* Ba2 Ca1 Sr1 [#216]: PET-MAD-S 1.6 (machine-learned potential) formation energy 0.01 eV/atom